According to hybrid DFT (HSE06), Ga on Hf's site next to Ta on Hf's site in HfZrO4 in Pc (polar orthorhombic phase, Hf and Zr in alternate (001) planes, charge +1, spin 1/2, about C1 symmetry, nucleus: O with 2 Hf at 2.03 to 2.23 Å and 1 Zr at 2.15 Å, 2.61 Å from the atom with the most spin) (remark: a lower, rearranged state exists) has a p-orbital spin population in the atom's PAW sphere of 0.069 electrons.
At the hybrid DFT (HSE06) level, C on O's site next to C on O's site in alpha-Al2O3 in R-3c (charge -1, spin 1/2, about C1 symmetry, nucleus: O with 4 Al at 1.87 to 1.93 Å, 2.81 Å from the atom with the most spin) shows a p-orbital spin population in the atom's PAW sphere of 0.011 electrons.
At the hybrid DFT (HSE06) level, the C(O)-La(Hf) complex in hafnium oxide in Pca21 (charge 0, spin 1/2, on the O site with 4 Hf at a mean 2.18 Å, about C1 symmetry, nucleus: O with 3 Hf at 2.01 to 2.22 Å, 2.81 Å from the atom with the most spin) (remark: the electron may be partly the host's own) shows a p-orbital spin population in the atom's PAW sphere of 0.017 electrons.
At the hybrid DFT (HSE06) level, B on Al's site next to Ge on Al's site in wurtzite AlN in P63mc (charge 0, spin 1/2, about C1 symmetry, nucleus: N with 3 Al at 1.88 to 1.90 Å and 1 Ge at 1.95 Å, 1.95 Å from the atom with the most spin) (remark: this charge is never the stable one) shows a p-orbital spin population in the atom's PAW sphere of 0.036 electrons.
According to hybrid DFT (HSE06), the F(N)-Zn(Ga) complex in hexagonal gallium nitride (charge 0, spin 1/2, about C1 symmetry, nucleus: N with 4 Ga at 1.94 to 1.96 Å, 1.96 Å from the atom with the most spin, the lower in isotropic coupling's size of 2 such) (remark: this charge is never the stable one) has a p-orbital spin population in the atom's PAW sphere of 0.033 electrons.
At the hybrid DFT (HSE06) level, the Al(Zr)-F(O) complex in m-zirconia (charge +1, spin 1/2, on the O site with 3 Zr at a mean 2.09 Å, about C1 symmetry, nucleus: O with 1 Al at 1.93 Å and 3 Zr at 2.24 to 2.77 Å, 2.38 Å from the atom with the most spin) (remark: a lower, rearranged state exists) shows a p-orbital spin population in the atom's PAW sphere of 0.173 electrons.